DFT results

compound  symmetry  case  functional  result
SnGaIr2Sr  Cmme, No. 67  lead-for-tin substitution (Pb_Sn), sublattice concentration 1/6  N12  density of states N(E) averaged over approximately EF ± 0.4 eV 0.449 states/eV per atom
Ir8Nb  I4/mmm, No. 139  (110) face, 17.4-Å-thick slab  HISS  calculated bandgap 0.00 eV
Ca5N2Se2  C2/m, No. 12  -  HSE  cell volume per atom 21.9 A^3/atom
WLiF6  Fm-3m, No. 225  calcium-for-lithium substitution (Ca_Li), sublattice concentration 1/4  r²SCAN  average bond length at the dopant site (6 nearest neighbors) 2.224 Å